cubic TiN (Fm-3m), Pd diffusion by exchange with a vacancy, on the N sublattice, in a pair with one N vacancy by optB86b-vdW on r2SCAN geometries (remark: the same calculation in r2SCAN missed its lab check) → Q at fixed vacancy concentration 3.48 eV
alpha-quartz SiO2 (P3221), Ga on Si's site next to interstitial H, charge +1, spin 1/2, about C1 symmetry, nucleus: O with 2 Si at 1.59 to 1.64 Å, 2.53 Å from the atom with the most spin by PBEsol on HSE06 geometries (remark: HSE06, which gave the structure, may spread the hole too far) → isotropic hyperfine interaction with the oxygen-17 nucleus -6.53 MHz, A_dip(¹⁷O) (A∥ = A_iso + 2A_dip) -15.5 MHz, ¹⁷O C_Q -4.25 MHz, net spin within the atom's Voronoi cell 0.094 electrons
amorphous 3:2:1 indium-gallium-zinc oxide, Zn atom (bonded to 6 O; to 4 O without the defect; 2.52 Å from the defect) at interstitial H (charge -1; as a hydroxyl; nearest metals Ga at 2.3 Å, Zn at 2.5 Å, Ga at 2.6 Å, In at 2.8 Å and In at 2.8 Å) by HSE06 on r2SCAN geometries (remark: such values missed their lab check; a learned potential made the glass; metals trap two of the electrons, and in HSE06 such forms are almost never as stable as charge +1; includes a lasting rearrangement of the glass) → zinc-67 quadrupolar coupling C_Q -23.8 MHz
H2PO4⁻-induced splitting of Si(OH)3-OSi(OH)3 (SiO2 model cluster) at its Si–O bond under aqueous conditions, plus 3 explicit H2O, etchant conc. 1 M, proceeding associatively by LC-ωPBE-D3(BJ)/SMD//B3LYP-D4 (remark: this method missed its lab check) → activation free energy at 25 °C (largest rise from the reactants or any earlier minimum) 64.7 kJ mol⁻¹, log10 of the Eyring rate constant per bond (s⁻¹) at 25 °C and 1 M etchant 1.5
complex formation in water (C5H7O2⁻ + [Al(H2O)6]³⁺ ⇌ [Al(C5H7O2)(H2O)4]²⁺ + 2 H2O), ligand, in any protonation state: acetylacetonate by PBE0-D3(BJ)/SMD//B3LYP-D4 with no outer waters (remark: the same calculation in ωB97M-V/SMD missed its lab check; the method's mean absolute error on like measurements is 8.8 log units) → log K for binding at 25 °C 24.5
short-circuited Ni/o-Hf0.5Zr0.5O2/Ni heterostructure (polar Pca2_1 phase, all layers (001)-oriented), monodomain ordered-alloy ferroelectric 8 cation layers thick, fcc Ni constrained to its in-plane lattice, abrupt interfaces, polarization with respect to Fm-3m fluorite by PBEsol with a finer k-mesh on r2SCAN+rVV10 geometries (remark: the same calculation in HSE06 missed its lab check) → electron barrier height for polarization directed away from the interface 1.83 eV, electron barrier Φ_e at the interface with positive bound polarization charge 1.99 eV, p-type SBH (polarization away from the interface) 2.21 eV, hole Schottky barrier height with polarization pointing toward the interface 2.05 eV
amorphous 1:2:1 indium-gallium-zinc oxide, In atom (bonded to 4 O; to 5 O without the defect; 1.78 Å from the defect) at an O vacancy (charge +2; the missing O was bonded to 1 In and 2 Ga; nearest metals In at 1.8 Å, Ga at 2.1 Å, Ga at 2.9 Å, Zn at 3.2 Å and Ga at 3.3 Å) by HSE06 on r2SCAN geometries (remark: such values missed their lab check, which had only other elements; a learned potential made the glass) → ¹¹⁵In NQCC (C_Q) -390 MHz
the reaction CHCHCHC* → CCHCHC* + H* on W(110) by harmonic transition-state theory on r2SCAN+rVV10//rev-vdW-DF2 (remark: the same calculation in rev-vdW-DF2 missed its lab check on barriers) → log10 of the forward rate coefficient in s⁻¹ at 200 °C 6.9, log10 of the forward rate coefficient in s⁻¹ at 300 °C 8.0, log10 of the forward rate coefficient in s⁻¹ at 400 °C 8.8, log10(k_rev/s⁻¹) at 300 °C, per site at unit coverages 3.2
reaction Al(hfac)I2* → Al(hfac)I* + I* on Al-terminated θ-CuAl2(001), hfac: hexafluoroacetylacetonate by r2SCAN+rVV10//rev-vdW-DF2 (remark: the same calculation in rev-vdW-DF2 missed its lab check; an adsorbate has partly split; an earlier saddle may be higher; the top lies below the separated reactants or products) → activation barrier relative to the adsorbed reactant -0.09 eV
chlorine incorporated in place of oxygen in an amorphous In-Zn-O network (In-to-Zn ratio of 2 to 1), at the oxygen position bound to indium at 2.11, 2.14 and 2.16 Å and to zinc at 2.39 Å before defect formation by HSE06 (relaxed in HSE06) (remark: a learned potential made the glass; not checked against measurements; one site in one model) → incorporation energy of ½Cl2 into the O vacancy (initial charge 0, final charge +1, Fermi energy at the CBM, negative if exothermic) -2.20 eV, incorporation energy of ½Cl2 into the O vacancy (initial charge +2, final charge +1, Fermi energy at the CBM, negative if exothermic) -0.36 eV
the reaction AlH3F* + RuOF3* → RuHOF3* + AlH2F* on Ru(0001) by RPBE//rev-vdW-DF2 (remark: the path may rise further; only an estimate, as no saddle converged) → E_a relative to separately adsorbed reactants 1.19 eV
the gas-phase dissociative ionization e⁻ + TaCl4I → TaCl3I⁺ + Cl + 2 e⁻ by r2SCAN-D4//ωB97X-D3(BJ) (remark: not checked against measurements) → thermochemical onset at 0 K 10.59 eV
CH3CH2CH3 adsorbed on Si-terminated ZrSi2(021) (axes c < a < b) by rev-vdW-DF2 (remark: this method missed its lab check on binding energies) → free energy of adsorption with harmonic vibrational contributions at 200 °C and 10 Pa 0.78 eV, free energy of adsorption with harmonic vibrational contributions at 300 °C and 10 Pa 1.00 eV, free energy of adsorption with harmonic vibrational contributions at 400 °C and 10 Pa 1.21 eV
InGaZnO4 in a low-density amorphous state at 5.24 g/cm³, Zn atom (bonded to 4 O at 1.90 to 2.05 Å), melt-quench model no. 1, without defects by r2SCAN with semicore states (remark: such values missed their lab check; a learned potential made the glass) → zinc-67 quadrupolar coupling C_Q 26.1 MHz
HfZrO4 (Pc), interstitial N, polar orthorhombic phase, Hf and Zr in alternate (001) planes, charge -2, spin 1/2, about C1 symmetry, nucleus: O with 1 N at 2.05 Å, 3 Zr at 2.12 to 2.75 Å and 1 Hf at 2.14 Å, part of the defect, 2.05 Å from the atom with the most spin by DD-PBE0 on HSE06 geometries (remark: this charge is never the stable one) → isotropic hyperfine interaction with the oxygen-17 nucleus -85.6 MHz, A_dip(¹⁷O) (A∥ = A_iso + 2A_dip) -34.2 MHz, net spin within the atom's Voronoi cell 0.209 electrons
unimolecular decomposition of SnOCl2(g) to SnOCl(g) and Cl(g) by PBE0-D3(BJ)//ωB97X-D3(BJ) (remark: not checked against measurements) → D_0 2.74 eV
antipolar o-HfO2 (100) film (Pbca, freestanding, 6 cation layers thick), hkl in the 10.0 × 5.2 × 5.0 Å cell setting, O → 2 Cl substitution at a coverage of 1 per 26 Å² on each surface by r2SCAN+rVV10 (remark: not checked against measurements) → surface energy per unit area (mean of both faces, relative to the crystal and free HCl and H2O at 0 K) 1.37 J/m², energy with respect to the bulk monoclinic (P21/c) phase and isolated HCl and H2O molecules at 0 K 399.8 meV per cation, energy of the uncleaved crystal above the bulk monoclinic phase (space group P21/c) 24.0 meV per cation, oxygen-to-chlorine substitution energy of the bare film per O replaced by 2 Cl (reactant HCl, byproduct H2O, negative if favorable) -1.636 eV, absolute electrostatic potential energy difference between the vacuum regions on either side of the slab 0.00 eV, Δ(E_vac − E_VBM) relative to the bare film (bulk VBM, mean of the two faces) 1.06 eV
single gas-phase pair of neutral P and Co atoms, head-on approach along the lowest potential curve found, at the stated c.m. energy by scalar-relativistic CCSD(T) (remark: not checked against measurements) → minimum interatomic separation R_min in a collision at 1 eV 1.579 Å, minimum interatomic separation R_min in a collision at 3 eV 1.491 Å, minimum interatomic separation R_min in a collision at 10 eV 1.325 Å, minimum interatomic separation R_min in a collision at 30 eV 1.119 Å, minimum interatomic separation R_min in a collision at 100 eV 0.878 Å, minimum interatomic separation R_min in a collision at 300 eV 0.681 Å
loss of one H atom from adsorbed AlH2I to the Al/Ni-terminated NiAl(110) surface, leaving AlHI* and H* by optB88-vdW//rev-vdW-DF2 (remark: the same calculation in rev-vdW-DF2 missed its lab check) → activation barrier relative to the adsorbed reactant 0.11 eV, apparent activation barrier, referenced to the gas-phase reactant -1.90 eV
c-BN, substitutional Fe on the B site, lowest-energy configuration for each charge state by DD-r2SCAN (remark: not checked against measurements) → isotropic elastic dipole in charge state +1 with the Fermi level at the VBM (positive for lattice expansion) 19.2 eV
GaN (P63mc), ordered alloy with cadmium at a site fraction x = 1/8 on the gallium sublattice, wurtzite, charge-neutral Ga7CdN8 supercell, space group P3m1, (10-10)[-12-10] shear, other stress components relaxed by r²SCAN (remark: run without spin, though a magnetic state lies lower at the highest stress) → ε_⊥ (normal to the slip plane) at shear strain γ = 1.4% 0.0 %, ε_⊥ (normal to the slip plane) at shear strain γ = 3.5% 0.1 %, ε_⊥ (normal to the slip plane) at shear strain γ = 7% 0.3 %, ε_⊥ (normal to the slip plane) at shear strain γ = 10.5% 0.6 %, ε_⊥ (normal to the slip plane) at shear strain γ = 14% 1.1 %, ε_⊥ (normal to the slip plane) at shear strain γ = 17.5% 1.6 %
an adlayer of atomic O on Si-terminated TaSi2(10-12), 1.53 nm² cell by r2SCAN+rVV10//rev-vdW-DF2 (remark: not checked against measurements) → average formation energy per adsorbate at a coverage of 0.7 nm⁻², relative to gas-phase O2 -3.99 eV, average formation energy per adsorbate at a coverage of 2.0 nm⁻², relative to gas-phase O2 -3.99 eV
AlH(CH3)2Br_ad → Al(CH3)2Br_ad + H_ad on Al-terminated γ-TiAl (110) by rev-vdW-DF2 (remark: this method missed its lab check; a bond is so stretched that an adsorbate may be little more than its pieces; the saddle has no imaginary mode on a rigid slab) → activation barrier relative to the adsorbed reactant 0.00 eV
O-site vacancy in 1:5 In:Ga amorphous oxide (cation atomic ratio), E_F at CBM, ½O2 as reference state, 180-atom structure no. 2 by HSE06 (remark: a learned potential made the glass; not checked against measurements) → sum of the lowest formation energy and the long-range migration barrier, charge +2 4.46 eV
amorphous Al2O3 (7.2 F nm⁻²), reaction Al(HCOO)* + F* + HCOOH(g) → Al(HCOO)2* + HF(g) at a top Al atom (originally bonded to 2 O and 2 F), surface unit cell of 1.11 nm² by r2SCAN+rVV10 (remark: not checked against measurements; a state may be metastable; one patch of a glass that a learned potential made; the surface is metastable, as it has a lower form) → reaction energy of ligand uptake 0.07 eV
aqueous GeHF2-GeH3, before any attack on the bond shown by the dash by ωB97M-V/SMD//B3LYP-D4 → Ge-Ge Wiberg bond order (bond to the leaving group) 0.94, IAO partial charge of the central Ge 1.17 e, net atomic charge of the leaving Ge from IAO population analysis 0.31 e, E_HOMO -10.334 eV, LUMO level (possibly a diffuse orbital) 1.119 eV
LaF3(0001), reaction La(NH3)2* + 3 F* → La vacancy + LaF3(NH3)2(g) at a top La atom (originally bonded to 9 F), 1.33 nm² cell by rev-vdW-DF2//r2SCAN+rVV10 (remark: not checked against measurements; a state may be metastable) → energy cost of releasing the etch product from the surface into the gas phase 4.56 eV
4H polytype of SiC (P6₃mc) with phosphorus substituted for 2.08% of its silicon atoms (1.0×10²¹ dopants per cm³), neutral impurity under periodic boundary conditions, cubic-like (k) site surrounded by 4 C, site-symmetry group 3m, cell held at the undoped r2SCAN lattice, without spin-orbit coupling by HSE06 on r2SCAN geometries (remark: not checked against measurements; another form is close in energy, and other methods may prefer it) → Fermi energy referenced to the CBM (RBA, dopant-free host, same electron density) 0.329 eV, DOS at the Fermi level in the rigid-band approximation (undoped host, same electron density) 6.5e+21 per eV per cm³
cation-deficient wurtzite AlN with 4.17% of cation sites vacant to compensate Ge on 12.5% of cation sites, unstressed, one Al40Ge6N48 SQS, uniform polarity inversion across the flat-layer hexagonal state by HSE06 on r2SCAN+rVV10 geometries → theoretical band gap (at the transition state) 3.82 eV
hexagonal Nb3SnS6 (P6322), geometry optimized at the r²SCAN level by LAK + Boltzmann transport with a constant mean free path (remark: the same calculation in r2SCAN missed its lab check; so anisotropic that a polycrystal's value can lie far from the mean) → apparent Hall density at T = 295 K based on the magnitude of the average R_H 0.572 ×10²² cm⁻³, 295 K Hall mobility per nm of MFP 2.92 cm² V⁻¹ s⁻¹
gas-phase dissociative electron attachment e⁻ + MoMeF → MoF⁻ + CH3 by r2SCAN-D4//ωB97X-D3(BJ) (remark: not checked against measurements; a ground state's spin is unsure) → thermochemical onset at 0 K 1.70 eV
gaseous La(iPrCp)⁺, doublet, rearranged, cation of: (isopropylcyclopentadienyl)lanthanum by ωB97X-D3(BJ) → E_ZPE 4.609 eV